Simulation summary

formula & symmetry & functional & result \\
\hline
NiUS$_{3}$ & Pnma & r²SCAN & Ni 3d PDOS per atom integrated over occupied states 8.7; mean energy of the filled nickel 3d states measured from the Fermi level -2.00 eV; U 6d PDOS per atom integrated over occupied states 2.4; U 5f PDOS per atom integrated over occupied states 2.9; mean energy of the filled uranium 5f states measured from the Fermi level -1.03 eV; S 3p PDOS per atom integrated over occupied states 4.5 \\
C4H14Cl4N2Sn & P21/c & r2SCAN+rVV10 & average Bader charge of N -1.16 e; average Bader charge of H 0.12 e; average Bader charge of Sn 2.16 e; average Bader charge of C 0.27 e; average Bader charge of Cl -0.64 e \\
YRu$_{2}$Ga$_{2}$ & I4/mmm & r²SCAN & density of states at the Fermi level 0.46 per eV per atom \\
Cs3PtO2 & Pnnm & r2SCAN+rVV10 & elastic tensor component C$_{11}$ 37.9 GPa; elastic tensor component C$_{12}$ 23.5 GPa; elastic tensor component C$_{13}$ 19.2 GPa; elastic tensor component C$_{22}$ 31.9 GPa; elastic tensor component C$_{23}$ 20.4 GPa; elastic tensor component C$_{33}$ 44.0 GPa \\
FrUBr$_{6}$ & R$\bar{3}$m & r2SCAN+U & m* of holes parallel to the (001) plane 2.8 m₀; hole effective mass along [001] 2.2 m₀ \\
Y$_{3}$Se$_{2}$S$_{2}$ & C2/m & r2SCAN+rVV10 & Drude plasma energy ħΩ_p 3.22 eV; r.m.s. Fermi speed 6.40 ×10⁵ m/s; bulk resistivity × electron mean free path 31.1 ×10⁻¹⁶ Ω m²; smallest intraband plasma frequency 2.63 eV; largest principal plasma frequency 3.97 eV; ρλ along the most favorable axis 21.1 ×10⁻¹⁶ Ω m² \\
CaCo(AsO$_{4}$)F & C2/c & r2SCAN+U shifted to the HSE06 gap & static refractive index n(0) 1.76; electronic dielectric constant 3.09; RI at 589 nm 1.78; Δn(λ → ∞) 0.038; birefringence value (Δn) at λ = 589 nm 0.041; Abbe's number 47 \\
Cs$_{2}$ZnCl$_{4}$ & Pnma & r2SCAN+rVV10 & calculated minimum direct band gap 5.33 eV \\
Ca$_{6}$GaSi$_{2}$ & Immm & r²SCAN & Drude plasma energy ħΩ_p 2.04 eV; r.m.s. Fermi speed 3.09 ×10⁵ m/s; bulk resistivity × electron mean free path 52.2 ×10⁻¹⁶ Ω m²; smallest intraband plasma frequency 1.08 eV; largest principal plasma frequency 3.18 eV; ρλ along the most favorable axis 32.2 ×10⁻¹⁶ Ω m² \\
PbGaCl$_{3}$ & C2/m & r2SCAN+rVV10 & electron mass parallel to the b-axis 0.43 m₀; effective mass of electrons at an angle of 15° to the crystallographic a axis 0.72 m₀; electron effective mass along a direction 15° from the reciprocal axis c* 2.6 m₀ \\
Rb$_{2}$CaGeBr$_{6}$ & Fm$\bar{3}$m & r2SCAN+rVV10 & average Bader charge of Rb 0.89 e; average Bader charge of Ca 1.53 e; average Bader charge of Ge 1.06 e; average Bader charge of Br -0.73 e \\
WFe$_{2}$B & Cmcm & r²SCAN & elastic tensor component C$_{11}$ 422 GPa; elastic tensor component C$_{12}$ 184 GPa; elastic tensor component C$_{13}$ 200 GPa; elastic tensor component C$_{22}$ 525 GPa; elastic tensor component C$_{23}$ 126 GPa; elastic tensor component C$_{33}$ 382 GPa \\
ScGaAl & P$\bar{6}$m2 & r²SCAN & Drude plasma energy ħΩ_p 4.73 eV; r.m.s. Fermi speed 6.28 ×10⁵ m/s; bulk resistivity × electron mean free path 15.2 ×10⁻¹⁶ Ω m²; smallest intraband plasma frequency 3.97 eV; largest principal plasma frequency 5.96 eV; ρλ along the most favorable axis 10.3 ×10⁻¹⁶ Ω m² \\
Sr$_{2}$BN$_{2}$Cl & Pnma & r²SCAN & m*$_{DOS}$ (electrons) 0.43 m₀; CB effective density of states at 300 K 7.1e+18 cm⁻³; ΔE to next CB 0.59 eV; hole eff. mass 2.8 m₀; m*$_{DOS}$,h 5.0 m₀; effective density of states at the valence band edge at 300 K 2.8e+20 cm⁻³ \\
Mg$_{2}$Zr$_{2}$Rh$_{3}$ & R$\bar{3}$m & r²SCAN & elastic tensor component C$_{11}$ 200 GPa; elastic tensor component C$_{12}$ 88.5 GPa; elastic tensor component C$_{13}$ 72.7 GPa; elastic tensor component C$_{33}$ 152 GPa; elastic tensor component C$_{44}$ 39.3 GPa; elastic tensor component C$_{14}$ 18.7 GPa \\
Fr$_{2}$SiO$_{2}$(OH)$_{2}$ & P$\bar{1}$ & r²SCAN & mean Fr Bader volume 38.3 Å³; mean H Bader volume 1.5 Å³; mean Si Bader volume 2.9 Å³; mean O Bader volume 17.9 Å³ \\